Computed values

Task: estimate the DFT-r2SCAN result for AgPtSr2 in P21/m.
Answer: unscreened Drude plasma energy 3.62 eV, minimum unscreened plasma energy over polarizations 2.97 eV, energy of the lowest-lying plasmon 6.60 eV, quasi-static Q_LSPR (−ε_1/ε_2) at 633 nm 0.12, total solar absorptance of an opaque surface 51 % and T_lum (film thickness 10 nm) 40 %

Task: estimate the DFT-r2SCAN result for Pd5Ba2Ge4 in Fmmm.
Answer: unscreened Drude plasma energy 3.84 eV, minimum unscreened plasma energy over polarizations 3.30 eV, energy of the lowest-lying plasmon 11.19 eV, quasi-static Q_LSPR (−ε_1/ε_2) at 633 nm 0.06, total solar absorptance of an opaque surface 45 % and T_lum (film thickness 10 nm) 41 %

Q: What does DFT-r2SCAN give for In3AuAgIrY3 in P-6?
A: The unscreened Drude plasma energy is 3.62 eV, the minimum unscreened plasma energy over polarizations is 2.64 eV, the energy of the lowest-lying plasmon is 12.69 eV, the quasi-static Q_LSPR (−ε_1/ε_2) at 633 nm is 0.12, the total solar absorptance of an opaque surface is 43 % and the T_lum (film thickness 10 nm) is 26 %.

Q: What does DFT-r2SCAN give for Cu2ScSi in Cmcm?
A: The unscreened Drude plasma energy is 4.40 eV, the minimum unscreened plasma energy over polarizations is 3.65 eV, the energy of the lowest-lying plasmon is 16.11 eV, the total solar absorptance of an opaque surface is 46 %, the T_lum (film thickness 10 nm) is 22 % and the width of the hyperbolic frequency range is 0.00 eV.

Q: What does DFT-r2SCAN give for CaScSn2 in Amm2?
A: The unscreened Drude plasma energy is 3.30 eV, the minimum unscreened plasma energy over polarizations is 2.08 eV, the energy of the lowest-lying plasmon is 13.15 eV, the total solar absorptance of an opaque surface is 52 %, the T_lum (film thickness 10 nm) is 25 % and the width of the hyperbolic frequency range is 0.00 eV.

Task: estimate the DFT-r2SCAN result for Ga4Ir3 in R-3m.
Answer: unscreened Drude plasma energy 5.33 eV, minimum unscreened plasma energy over polarizations 3.90 eV, energy of the lowest-lying plasmon 20.43 eV, total solar absorptance of an opaque surface 42 %, T_lum (film thickness 10 nm) 27 % and width of the hyperbolic frequency range 0.00 eV

Q: What does DFT-r2SCAN give for RuNi5Sc6 in Cmmm?
A: The unscreened Drude plasma energy is 5.02 eV, the minimum unscreened plasma energy over polarizations is 4.52 eV, the energy of the lowest-lying plasmon is 13.33 eV, the quasi-static Q_LSPR (−ε_1/ε_2) at 633 nm is 0.15, the total solar absorptance of an opaque surface is 41 % and the T_lum (film thickness 10 nm) is 47 %.

Q: What does DFT-r2SCAN give for Zr3GeN2 in P63/mmc?
A: The unscreened Drude plasma energy is 4.14 eV, the minimum unscreened plasma energy over polarizations is 3.95 eV, the energy of the lowest-lying plasmon is 15.39 eV, the quasi-static Q_LSPR (−ε_1/ε_2) at 633 nm is 0.65, the total solar absorptance of an opaque surface is 34 % and the T_lum (film thickness 10 nm) is 21 %.

Q: What does DFT-r2SCAN give for Pd5AuSn3 in P63/mcm?
A: The unscreened Drude plasma energy is 4.48 eV, the minimum unscreened plasma energy over polarizations is 4.35 eV, the energy of the lowest-lying plasmon is 11.79 eV, the quasi-static Q_LSPR (−ε_1/ε_2) at 633 nm is 0.37, the total solar absorptance of an opaque surface is 39 % and the T_lum (film thickness 10 nm) is 33 %.

Q: What does DFT-r2SCAN give for Cr3MoN in Pm-3m?
A: The unscreened Drude plasma energy is 2.47 eV, the energy of the lowest-lying plasmon is 10.11 eV, the quasi-static Q_LSPR (−ε_1/ε_2) at 633 nm is 0.14, the total solar absorptance of an opaque surface is 36 %, the T_lum (film thickness 10 nm) is 17 % and the absorptive part ε_2 of the interband dielectric function averaged from 800 to 2500 nm is 64.

Q: What does DFT-r2SCAN give for Ti8C4ON3 in R-3m?
A: The unscreened Drude plasma energy is 5.30 eV, the minimum unscreened plasma energy over polarizations is 4.65 eV, the energy of the lowest-lying plasmon is 12.21 eV, the total solar absorptance of an opaque surface is 45 %, the T_lum (film thickness 10 nm) is 52 % and the width of the hyperbolic frequency range is 0.00 eV.

Q: What does DFT-r2SCAN give for Sc6AsTe3Se2 in C2/m?
A: The unscreened Drude plasma energy is 2.81 eV, the minimum unscreened plasma energy over polarizations is 1.89 eV, the energy of the lowest-lying plasmon is 17.30 eV, the total solar absorptance of an opaque surface is 57 %, the T_lum (film thickness 10 nm) is 59 % and the width of the hyperbolic frequency range is 0.54 eV.

Q: What does DFT-r2SCAN give for IrNi3La2Si4 in P4mm?
A: The unscreened Drude plasma energy is 4.07 eV, the minimum unscreened plasma energy over polarizations is 2.34 eV, the energy of the lowest-lying plasmon is 15.73 eV, the quasi-static Q_LSPR (−ε_1/ε_2) at 633 nm is 0.12, the total solar absorptance of an opaque surface is 42 % and the T_lum (film thickness 10 nm) is 35 %.

Q: What does DFT-r2SCAN give for Sr3Ga8 in Immm?
A: The unscreened Drude plasma energy is 3.78 eV, the minimum unscreened plasma energy over polarizations is 1.94 eV, the energy of the lowest-lying plasmon is 12.54 eV, the total solar absorptance of an opaque surface is 45 %, the T_lum (film thickness 10 nm) is 24 % and the width of the hyperbolic frequency range is 0.00 eV.

Q: What does DFT-r2SCAN give for Ga2In5Y4 in P2/m?
A: The unscreened Drude plasma energy is 3.68 eV, the minimum unscreened plasma energy over polarizations is 2.66 eV, the energy of the lowest-lying plasmon is 13.09 eV, the quasi-static Q_LSPR (−ε_1/ε_2) at 633 nm is 0.00, the total solar absorptance of an opaque surface is 41 % and the T_lum (film thickness 10 nm) is 24 %.

Q: What does DFT-r2SCAN give for Mg2NiGa2 in C2/m?
A: The unscreened Drude plasma energy is 6.04 eV, the minimum unscreened plasma energy over polarizations is 4.89 eV, the energy of the lowest-lying plasmon is 13.81 eV, the quasi-static Q_LSPR (−ε_1/ε_2) at 633 nm is 0.56, the total solar absorptance of an opaque surface is 31 % and the T_lum (film thickness 10 nm) is 27 %.

Q: What does DFT-r2SCAN give for Mg12La in I4/mmm?
A: The unscreened Drude plasma energy is 4.16 eV, the minimum unscreened plasma energy over polarizations is 3.40 eV, the energy of the lowest-lying plasmon is 10.71 eV, the quasi-static Q_LSPR (−ε_1/ε_2) at 633 nm is 1.3, the total solar absorptance of an opaque surface is 23 % and the T_lum (film thickness 10 nm) is 22 %.

Q: What does DFT-r2SCAN give for Rh5Sc4Ca in P4/mmm?
A: The unscreened Drude plasma energy is 4.59 eV, the minimum unscreened plasma energy over polarizations is 4.53 eV, the energy of the lowest-lying plasmon is 10.80 eV, the quasi-static Q_LSPR (−ε_1/ε_2) at 633 nm is 0.67, the total solar absorptance of an opaque surface is 39 % and the T_lum (film thickness 10 nm) is 44 %.

Task: estimate the DFT-r2SCAN result for W3Nb2Ta3 in Immm.
Answer: unscreened Drude plasma energy 7.13 eV, minimum unscreened plasma energy over polarizations 6.23 eV, energy of the lowest-lying plasmon 14.53 eV, quasi-static Q_LSPR (−ε_1/ε_2) at 633 nm 0.07, total solar absorptance of an opaque surface 34 % and T_lum (film thickness 10 nm) 21 %

Task: estimate the DFT-r2SCAN result for W2Zr2C3 in C2/m.
Answer: unscreened Drude plasma energy 4.27 eV, minimum unscreened plasma energy over polarizations 3.82 eV, energy of the lowest-lying plasmon 21.86 eV, total solar absorptance of an opaque surface 47 %, T_lum (film thickness 10 nm) 26 % and width of the hyperbolic frequency range 0.00 eV

Q: What does DFT-r2SCAN give for AuPdSr6Ba2 in Fm-3m?
A: The unscreened Drude plasma energy is 2.37 eV, the energy of the lowest-lying plasmon is 4.27 eV, the above-plasmon transparency window width is 0.00 eV, the quasi-static Q_LSPR (−ε_1/ε_2) at 633 nm is 0.63, the total solar absorptance of an opaque surface is 41 % and the T_lum (film thickness 10 nm) is 50 %.

Q: What does DFT-r2SCAN give for AlPdSr2O6 in I4/m?
A: The unscreened Drude plasma energy is 1.92 eV, the minimum unscreened plasma energy over polarizations is 1.83 eV, the energy of the lowest-lying plasmon is 0.92 eV, the above-plasmon transparency window width is 0.00 eV, the total solar absorptance of an opaque surface is 77 % and the T_lum (film thickness 10 nm) is 69 %.

Task: estimate the DFT-r2SCAN result for Sn3GaAg12 in P4/mmm.
Answer: unscreened Drude plasma energy 7.42 eV, minimum unscreened plasma energy over polarizations 6.90 eV, quasi-static Q_LSPR (−ε_1/ε_2) at 633 nm 2.9, total solar absorptance of an opaque surface 19 %, T_lum (film thickness 10 nm) 43 % and width of the hyperbolic frequency range 0.00 eV

Q: What does DFT-r2SCAN give for Mn3Co3Si2 in R3m?
A: The unscreened Drude plasma energy is 2.83 eV, the minimum unscreened plasma energy over polarizations is 2.09 eV, the energy of the lowest-lying plasmon is 21.00 eV, the total solar absorptance of an opaque surface is 50 %, the T_lum (film thickness 10 nm) is 20 % and the width of the hyperbolic frequency range is 0.00 eV.

Task: estimate the DFT-r2SCAN result for AlBe4Fe in F-43m.
Answer: unscreened Drude plasma energy 2.49 eV, energy of the lowest-lying plasmon 20.21 eV, total solar absorptance of an opaque surface 51 %, T_lum (film thickness 10 nm) 19 % and absorptive part ε_2 of the interband dielectric function averaged from 800 to 2500 nm 21

Q: What does DFT-r2SCAN give for MoVSi in P-62m?
A: The unscreened Drude plasma energy is 2.19 eV, the minimum unscreened plasma energy over polarizations is 1.96 eV, the energy of the lowest-lying plasmon is 21.63 eV, the quasi-static Q_LSPR (−ε_1/ε_2) at 633 nm is 0.16, the total solar absorptance of an opaque surface is 39 % and the T_lum (film thickness 10 nm) is 19 %.

Task: estimate the DFT-r2SCAN result for CaAg2Zn in Pnma.
Answer: unscreened Drude plasma energy 4.79 eV, minimum unscreened plasma energy over polarizations 4.01 eV, energy of the lowest-lying plasmon 8.90 eV, quasi-static Q_LSPR (−ε_1/ε_2) at 633 nm 0.96, total solar absorptance of an opaque surface 26 % and T_lum (film thickness 10 nm) 34 %

Q: What does DFT-r2SCAN give for ZnAlB in P-3m1?
A: The unscreened Drude plasma energy is 7.64 eV, the minimum unscreened plasma energy over polarizations is 5.27 eV, the energy of the lowest-lying plasmon is 5.51 eV, the quasi-static Q_LSPR (−ε_1/ε_2) at 633 nm is 0.91, the total solar absorptance of an opaque surface is 23 % and the T_lum (film thickness 10 nm) is 15 %.

Q: What does DFT-r2SCAN give for CaMg2Zn6 in P6/mmm?
A: The unscreened Drude plasma energy is 6.23 eV, the minimum unscreened plasma energy over polarizations is 5.79 eV, the energy of the lowest-lying plasmon is 11.61 eV, the quasi-static Q_LSPR (−ε_1/ε_2) at 633 nm is 1.3, the total solar absorptance of an opaque surface is 21 % and the T_lum (film thickness 10 nm) is 21 %.

Q: What does DFT-r2SCAN give for La2Ru2In in Immm?
A: The unscreened Drude plasma energy is 3.66 eV, the minimum unscreened plasma energy over polarizations is 3.10 eV, the energy of the lowest-lying plasmon is 11.98 eV, the total solar absorptance of an opaque surface is 42 %, the T_lum (film thickness 10 nm) is 21 % and the width of the hyperbolic frequency range is 0.00 eV.

Task: estimate the DFT-r2SCAN result for Y5Ge6 in Cmmm.
Answer: unscreened Drude plasma energy 3.26 eV, minimum unscreened plasma energy over polarizations 1.93 eV, energy of the lowest-lying plasmon 15.20 eV, total solar absorptance of an opaque surface 48 %, T_lum (film thickness 10 nm) 29 % and width of the hyperbolic frequency range 0.00 eV

Q: What does DFT-r2SCAN give for Au2Pd4Y in I4/mmm?
A: The unscreened Drude plasma energy is 4.21 eV, the minimum unscreened plasma energy over polarizations is 3.94 eV, the quasi-static Q_LSPR (−ε_1/ε_2) at 633 nm is 0.20, the total solar absorptance of an opaque surface is 39 %, the T_lum (film thickness 10 nm) is 27 % and the width of the hyperbolic frequency range is 0.00 eV.